DFT-PBE run on OZn, (10-10) film, ≈11-Å-thick layer finished: cell parameter a = 3.281 Å, unit-cell edge length b = 5.294 Å, nearest-neighbor distance averaged over all atoms = 1.946 Å, height difference Δz between the highest and lowest atoms = 9.520 Å
PBE+D3 run on rhombohedral ordered SnS1.75Se0.25 (No. 160), arsenic incorporated on the sulfur sublattice (As_{S}) (site 2 of 3), substituted fraction x = 1/14 (remark: doubtful: the moment doesn't fit the electron count, so bands are partly filled on this k-mesh) finished: net spin magnetization integrated over the cell = 0.775 Bohr magnetons, maximum site-projected spin moment = 0.143 Bohr magnetons
BLYP+D3 run on La2GeBr2 (R-3m), sheet, 1 layer finished: EA = 3.91 eV
vdW-DF-cx run on PbBrI (R3m), sheet, 1 layer (remark: doubtful) finished: EA = 4.15 eV